Simulation summary

formula	functional	remark	E_ads at the step foot (vs. free atom, negative = bound) [eV]
one Pt adatom at the triangular-microfaceted B step of the Ru(0001) surface	r2SCAN+rVV10	this method missed its lab check on metal adatoms; the slab's magnetism may be an artefact	-6.357
a single Co adatom at an A step (with a square microfacet) of Zr(0001)	GGA-PBEsol	the same calculation in r2SCAN+rVV10 missed its lab check on metal adatoms; functionals disagree on its spin	-6.316
isolated Pd adatom on Hf(0001) at an A step (square microfacet)	GGA-PBEsol	the same calculation in r2SCAN+rVV10 missed its lab check on metal adatoms	-6.032
isolated Pt adatom on Co(0001) at an A step (square microfacet)	r2SCAN+rVV10	this method missed its lab check on metal adatoms	-6.477